Calculated properties

polar Pca2₁ phase of HfO₂ with 6.25 cat.% Sr and 6.25 cat.% W, stress-free, one quasi-random Hf28Sr2W2O64 cell by hybrid DFT (HSE06) (remark: not checked against measurements) => lattice constant a 5.271 Å, lattice constant b 5.066 Å, lattice constant c 5.093 Å